[PBEsol] chalcopyrite CdSiAs₂ in I-42d: CBM effective mass = 0.05 m_e
[vdW-DF2] InGaTeS in Pm: CBM effective mass = 0.52 m_e